compound, symmetry, case, functional, remark, result
Cu2Sb-type manganese aluminum germanide(100) surface, -, film thickness 9.6 Å, PBEsol, -, vacuum work function 4.64 eV
plumbous fluoride(111) surface, Fm-3m, film thickness 13.8 Å, LDA, doubtful: it includes the strain energy of another functional's geometry, surface energy σ 0.34 J m-2
FeCu(11-20) surface, R-3m, film thickness 4.9 Å, PBEsol, -, vacuum work function 4.35 eV
hafnium(IV) oxide(100) surface, P42/nmc, film thickness 3.6 Å, MACE-MPA-0+D3(BJ) (machine-learned potential), -, surface energy σ 1.25 J m-2
MgHfN2, I-42d, "(110) surface, 8.6 Å film", PBEsol, doubtful: it includes the strain energy of another functional's geometry, surface energy σ 1.89 J m-2
Al2Pd(111) surface, Fm-3m, film thickness 10.3 Å, PBEsol, doubtful, electronic density of states near the Fermi level (within about 0.2 eV) 0.476 states/eV per atom
AlBN2, -, "(11-20) film, about 7 Å thick, with P for the outermost N", PBE, -, ionization potential 5.31 eV
RbAgHfTe3, P21/m, -, PBEsol, -, shortest interatomic distance 2.751 angstrom
Pb5SeTe4(110) surface, I4/mmm, film thickness 12.8 Å, PBEsol, -, CBM depth below vacuum 3.71 eV
MoLiN2, Cm, "Ru-on-Mo substitution, with 25% ruthenium and +2% equibiaxial strain parallel to (10-10) in the ordered crystal's frame", LAK, -, electronic density of states near the Fermi level (within about 0.4 eV) 0.183 states/eV per atom
AlLa2ScO6, R-3, -, r²SCAN, doubtful: it includes the strain energy of another functional's geometry, E_f -3.75 eV/atom
TaSbO5, Pm, "neutral H interstitial, 28-atom cell", LDA, -, cell spin magnetic moment 1 μ_B; maximum spin magnetic moment on a single atom 0.343 μ_B
Ti4AuZn, C2/m, -, optB88-vdW, -, electronic density of states near the Fermi level (within about 0.4 eV) 0.793 states/eV per atom
TaScC2, R-3m, "neutral vacancy on the Ta sublattice, periodic cell with 28 atoms", optB88-vdW, -, electronic density of states near the Fermi level (within about 0.4 eV) 0.335 states/eV per atom
CsCl-type ruthenium monoaluminide(110) surface, -, film thickness 4.2 Å, AM05, -, electronic density of states near the Fermi level (within about 0.2 eV) 1.486 states/eV per atom
SnGe2(010) surface, Imm2, "film thickness: 19.3 Å, termination: H", PBE+D3, -, surface energy γ relative to the bulk crystal and gas-phase H2 0.550 J m-2